DFT results

YAuTe$_{2}$ (Ima2, no. 46) / r2SCAN+rVV10 / K/μ 1.78 / speed of sound (longitudinal) 3.29 km s⁻¹ / transverse elastic wave velocity v$_{t}$ 1.86 km s⁻¹ / average elastic wave velocity v$_{m}$ 2.07 km s⁻¹ / θ$_{Debye}$ 205 K / minimum phonon thermal conductivity 0.43 W m⁻¹ K⁻¹
YOF (Pnma, no. 62) / DFT (r2SCAN) / K/μ 2.12 / speed of sound (longitudinal) 6.49 km s⁻¹ / transverse elastic wave velocity v$_{t}$ 3.49 km s⁻¹ / average elastic wave velocity v$_{m}$ 3.89 km s⁻¹ / θ$_{Debye}$ 484 K / minimum phonon thermal conductivity 1.3 W m⁻¹ K⁻¹
Nb$_{2}$Co$_{3}$Ga$_{2}$ (R3m, no. 160) / DFT (r2SCAN) (remark: metallic, and in good metals electrons carry most of the heat) / K/μ 1.96 / speed of sound (longitudinal) 6.07 km s⁻¹ / transverse elastic wave velocity v$_{t}$ 3.35 km s⁻¹ / average elastic wave velocity v$_{m}$ 3.73 km s⁻¹ / θ$_{Debye}$ 461 K / minimum phonon thermal conductivity 1.2 W m⁻¹ K⁻¹
Zr(Se$_{2}$O$_{5}$)(SeO$_{4}$) (Cc, no. 9) / DFT (r2SCAN) / K/μ 2.38 / speed of sound (longitudinal) 4.00 km s⁻¹ / transverse elastic wave velocity v$_{t}$ 2.08 km s⁻¹ / average elastic wave velocity v$_{m}$ 2.33 km s⁻¹ / θ$_{Debye}$ 275 K / minimum phonon thermal conductivity 0.72 W m⁻¹ K⁻¹
ScCuAgZn (F$\bar{4}$3m, no. 216) / DFT (r2SCAN) (remark: metallic, and in good metals electrons carry most of the heat) / K/μ 4.54 / speed of sound (longitudinal) 4.29 km s⁻¹ / transverse elastic wave velocity v$_{t}$ 1.77 km s⁻¹ / average elastic wave velocity v$_{m}$ 2.00 km s⁻¹ / θ$_{Debye}$ 237 K / minimum phonon thermal conductivity 0.69 W m⁻¹ K⁻¹
Sr$_{2}$Cu$_{5}$Al$_{5}$ (Amm2, no. 38) / DFT (r2SCAN) (remark: metallic, and in good metals electrons carry most of the heat) / K/μ 1.75 / speed of sound (longitudinal) 5.27 km s⁻¹ / transverse elastic wave velocity v$_{t}$ 3.00 km s⁻¹ / average elastic wave velocity v$_{m}$ 3.34 km s⁻¹ / θ$_{Debye}$ 378 K / minimum phonon thermal conductivity 0.91 W m⁻¹ K⁻¹
GaAlO$_{3}$ (R32, no. 155) / DFT (r2SCAN) / K/μ 1.91 / speed of sound (longitudinal) 8.88 km s⁻¹ / transverse elastic wave velocity v$_{t}$ 4.93 km s⁻¹ / average elastic wave velocity v$_{m}$ 5.50 km s⁻¹ / θ$_{Debye}$ 785 K / minimum phonon thermal conductivity 2.4 W m⁻¹ K⁻¹
Ru$_{2}$GaB (Cmcm, no. 63) / DFT (r2SCAN) (remark: metallic, and in good metals electrons carry most of the heat) / K/μ 2.07 / speed of sound (longitudinal) 6.61 km s⁻¹ / transverse elastic wave velocity v$_{t}$ 3.58 km s⁻¹ / average elastic wave velocity v$_{m}$ 4.00 km s⁻¹ / θ$_{Debye}$ 523 K / minimum phonon thermal conductivity 1.5 W m⁻¹ K⁻¹